## Hf3PtS4Te4 (space group P2/m, monoclinic)
r²SCAN+rVV10 results
density of states within about 0.4 eV of the Fermi level: 0.258 states/eV per atom

## TaTi3Se6Te2 (space group P-6m2)
rev-vdW-DF2 results
density of states within about 0.4 eV of the Fermi level: 0.697 states/eV per atom

## Ni2Pd4Cu3Al3 intermetallic (space group P3m1, trigonal), on the lattice of Ni2Pd4Cu3Sn3
PBEsol results
density of states within about 0.4 eV of the Fermi level: 0.606 states/eV per atom

## PbCdSn2TeSe3 (space group Pmm2)
PBEsol results
remark: doubtful
density of states within about 0.4 eV of the Fermi level: 0.132 states/eV per atom

## LaMnAl6 intermetallic (space group P4/mmm, tetragonal), no spin
r2SCAN results
density of states within about 0.4 eV of the Fermi level: 0.746 states/eV per atom
energy relative to the ferromagnetic start: 964.4 meV per Mn atom

## Sc2Hf5ZrN8 (scandium hafnium zirconium nitride) (space group I4/mmm, tetragonal), at 6 GPa
LDA results
density of states within about 0.4 eV of the Fermi level: 0.282 states/eV per atom

## YRu3AlSn intermetallic (space group P63/mmc, hexagonal)
r²SCAN+D3(BJ)-ATM results
density of states within about 0.4 eV of the Fermi level: 1.036 states/eV per atom

## Hf3ZrC2 (space group Pm)
PBEsol results
density of states within about 0.4 eV of the Fermi level: 0.531 states/eV per atom
energy relative to the R-3m order: 0.061 meV/atom

## Ag3AuSb4Te4 (space group P1, triclinic), Cm order
r2SCAN results
density of states within about 0.4 eV of the Fermi level: 0.275 states/eV per atom

## MgCu2ZnO4 (space group Pmm2), Pmm2 order with 100% unlike pairs
LDA results
density of states within about 0.4 eV of the Fermi level: 0.314 states/eV per atom

## Ba2RuFeO6 (barium ruthenium iron oxide) (space group I4/mmm, tetragonal)
PBEsol results
density of states within about 0.4 eV of the Fermi level: 0.663 states/eV per atom
spin polarisation near the Fermi level: 24.67 %
largest spin moment on one atom: 3.712 μB

## Ag5Al7 intermetallic (space group Amm2, orthorhombic)
LDA results
density of states within about 0.4 eV of the Fermi level: 0.296 states/eV per atom

## C12H8N2Te4 (space group P-1, triclinic), -1% biaxial strain in the (001) plane
r²SCAN+D3(BJ) results
density of states within about 0.4 eV of the Fermi level: 0.085 states/eV per atom
energy relative to the unstrained cell: 0.177 meV/atom
mean in-plane stress, positive in tension: -0.260 GPa

## HfZrTi6Mn4 intermetallic (space group I4/mmm, tetragonal)
PBEsol results
remark: doubtful: the average over energy may be far from the value at the Fermi level itself, and can even change the other way
density of states within about 0.4 eV of the Fermi level: 1.225 states/eV per atom

## MnW5 intermetallic (space group Cmmm, orthorhombic), spins ferromagnetic
optB86b-vdW results
density of states within about 0.4 eV of the Fermi level: 0.784 states/eV per atom
spin polarisation near the Fermi level: 33.49 %
largest spin moment on one atom: 1.348 μB

## S5Se2Sn4Te (space group P3m1, trigonal), -2.25% uniaxial strain along [11-20], other dimensions held
SOGGA results
density of states within about 0.4 eV of the Fermi level: 0.163 states/eV per atom